| Compound | Case | Functional | Smallest of the three oxygen vibration frequencies in the rigid-lattice approximation [1/cm] | Intermediate frequency among the three frozen-host vibrational modes of the oxygen atom [1/cm] | Highest of the three O normal-mode frequencies in a rigid host [1/cm] |
|---|---|---|---|---|---|
| subsurface interstitial O under the stepped Ru(10-15) surface | the most weakly bound atom of an adsorbed layer of 14.8 O atoms/nm² (15 per cell), with the others left on the surface, most stable site 2.15 to 4.3 Å deep | rev-vdW-DF2 | 592 | 609 | 748 |